First-principles data

Q: What does r2SCAN give for HfCo₂NiGe₂ (space group #115)?
A: The calculated E_gap is 0.00 eV.

Q: What does r2SCAN give for GeBiS (space group #12) (on the lattice of GeSbS)?
A: The calculated E_gap is 0.00 eV.

Task: estimate the HSE12 result for FeCo₄Ni₈ (space group #12) (at 4 GPa).
Answer: calculated E_gap 0.00 eV

Task: estimate the B3PW91 result for Ge₃Cl₂Br₄ (space group #164) (+1.2% biaxial strain in the (0001) plane).
Answer: calculated E_gap 3.47 eV

Task: estimate the PBEsol result for KCoBr₃ (space group #194) (spins alternating (0001) planes).
Answer: calculated E_gap 0.00 eV

Task: estimate the HSE06 result for KLa₂MnO₅ (space group #71) (spins parallel) (remark: doubtful).
Answer: calculated E_gap 0.69 eV

Task: estimate the HSE06 result for NaYO₂ (sodium yttrium oxide) (space group #166).
Answer: calculated E_gap 6.07 eV

Measurements on MgO (rock-salt, Fm-3m) at ambient pressure find a band gap of 8.0 eV (approximate value).
Q: What does DD-RSH-CAM give for MgO (space group Pm-3m) (at 4 GPa)?
A: The calculated E_gap is 6.03 eV.

Task: estimate the PBEsol result for Ba₂Pt₄GeSb₃ (space group #115) (+1.6% biaxial strain in the (110) plane).
Answer: calculated E_gap 0.00 eV

Q: What does r2SCAN+rVV10 give for HgMnCl6 (space group C2/m)?
A: The calculated E_gap is 0.78 eV.

Q: What does HSE06 give for CsErS₂ (space group #194) (remark: not the ground state)?
A: The calculated E_gap is 0.00 eV.

Task: estimate the HSE06 result for La₃In₂Ge₄ (space group #12).
Answer: calculated E_gap 0.00 eV

Q: What does HSE06 give for CaPd₂Sn₂ (space group #139)?
A: The calculated E_gap is 0.00 eV.

Task: estimate the HSE06+D3 result for TiBr2Cl (space group Amm2) (-0.5% biaxial strain in the (100) plane).
Answer: calculated E_gap 1.70 eV

Q: What does r2SCAN+D3(BJ) give for C₁₁H₂₀N₂Te₃ (space group #1)?
A: The calculated E_gap is 1.26 eV.

As measured, TaSe2 (phase not stated) has a band gap of 0 eV (a metal, no gap).
Task: estimate the HSE06+D3(BJ) result for TaSe₂ (tantalum diselenide) (space group #166).
Answer: calculated E_gap 0.00 eV

Task: estimate the HSE06 result for HfFeAl₅ (space group #123) (at 5 GPa).
Answer: calculated E_gap 0.00 eV

Task: estimate the HSE03 result for NbNi₂Si (space group #225).
Answer: calculated E_gap 0.00 eV

Task: estimate the PBEsol result for Ta3W3Mo2 (space group Immm) (+1.2% uniaxial strain along [001]).
Answer: calculated E_gap 0.00 eV

Task: estimate the HSE06 result for CaYIr₂Ga (space group #44).
Answer: calculated E_gap 0.00 eV

Q: What does HSE06 give for VSe (vanadium monoselenide) (space group #194) (-1.2% biaxial strain in the (10-10) plane) (remark: not the ground state; doubtful)?
A: The calculated E_gap is 0.96 eV.

Q: What does r2SCAN+SOC give for K₂TaAlO₆ (space group #225) (-3% uniaxial strain along [001])?
A: The calculated E_gap is 0.00 eV.

Q: What does r2SCAN give for CH₅NS₂ (space group #7) (at 4 GPa)?
A: The calculated E_gap is 1.46 eV.

Task: estimate the LDA result for TaNb₂Co₈Al (space group #160) (spins ferromagnetic).
Answer: calculated E_gap 0.00 eV